With DFT (r2SCAN), we obtain for the 12 non-hydroxyl O atoms (those within 4 Å of the defect) at interstitial H (charge +1; as a hydroxyl; nearest metals Ga at 2.5 Å, In at 2.6 Å, In at 2.8 Å, In at 2.8 Å and In at 3.1 Å) in amorphous multicomponent oxide with In, Ga and Zn cations in a mole ratio of 2:3:1 (remark: not checked against measurements; a learned potential made the glass; without the cell's charged background, about 0.2 eV higher per unit of positive charge) a mean initial-state O 1s binding-energy shift (relative to the same atoms without the defect) of 0.03 eV.